Simulation summary

At the r2SCAN level, SrMg6Ag6 (Immm) shows a number of electrons outside the atoms per formula unit of 0.09.